MgZn3S3Se (space group R3m, rhombohedral) was studied in DFT (LDA) (remark: doubtful: it includes the strain energy of another functional's geometry), where its energy of formation equals -1.0 eV/atom.
Within vdW-DF2, Ge5S2Se3 (space group I4/mmm) is found to have an energy of formation of -0.3 eV/atom.
AuPN2 (space group I-42d) was studied in DFT (PBEsol) (remark: without LO-TO splitting), where its top optical phonon equals 1048 cm-1.
Within DFT (r2SCAN), PbGe (space group Imm2, orthorhombic) (in the SnGe lattice) is found to have a mean distance to the nearest neighbour of 2.528 Å and a mean distance from the Pb site to its 4 nearest neighbours of 2.741 Å.
MgCd5Te6 (space group C222) was studied in SevenNet-l3i5 (machine-learned potential), where its lowest optical phonon at the zone centre (negative if imaginary) equals 28.21 cm⁻¹.
BaLaCu2Ge2 (space group P-3m1, trigonal) was studied in PET-OMat-S (machine-learned potential), where its lowest optical phonon at the zone centre (negative if imaginary) equals 55.24 cm⁻¹.
Mo2SSe2Te (space group P3m1) was studied in rVV10 (remark: without LO-TO splitting), where its top optical phonon equals 340 cm-1.
Mg5Se2Te3 (space group R3m, rhombohedral) was studied in MACE-MPA-0+D3(BJ) (machine-learned potential), where its bulk modulus equals 48 GPa.
Within SG4, Ru2PtNi (space group Pmmm, orthorhombic) is found to have a volume of 13 Å³/atom.
Within DFT (PBEsol), MgTaIr2 (space group P4/mmm, tetragonal) is found to have a volume of 15 Å³/atom.
Within DFT (r2SCAN), Mg2Cd2ZnS5 (space group Cm) is found to have a mean electron mass of 0.23 m_e.
Within PBE0, BaSrMoWO8 (space group I-4m2) is found to have a calculated band gap of 6.4 eV.
Nb8V (space group I4/mmm, tetragonal) was studied in SevenNet-0 (machine-learned potential), where its volume equals 18 Å³/atom.
Within r²SCAN-L, HfMnRu2 (space group P4/mmm, tetragonal) (in the NbMnRu2 lattice) is found to have a density of states within about 0.2 eV of the Fermi level of 0.498 states/eV per atom, a mean Fermi velocity of 4.388 10⁵ m/s, a spin polarisation near the Fermi level of 56.53 % and a largest spin moment on one atom of 3.374 μB.
CaTi2O5 (space group C2, monoclinic) was studied in r²SCAN+rVV10, where its mean electron mass equals 1.12 m_e.
Pb3SnS4 (space group R-3m, rhombohedral) (pressure: 2 GPa) was studied in DFT (LDA), where its calculated band gap equals 0.0 eV.